| Formula | Symmetry | System | Functional | Remark | Volume [Å³ per atom] |
|---|---|---|---|---|---|
| BiSb3S6 | Cm, No. 8 | P = 1.5 GPa | DFT (LDA) | - | 23 |
| Ca3AlO | Pm-3m, No. 221 | uniaxially strained by -0.5% along [110] | HSE03 | doubtful: the k-mesh, or the interpolation on it, may be too coarse | 23 |
| Hf4Nb4NiPd3 | I4mm, No. 107 | - | DFT-PBEsol | - | 17 |
| AlB4N5 | I-4m2, No. 119 | uniaxially strained by -2% along [110] | DFT-r2SCAN | - | 7 |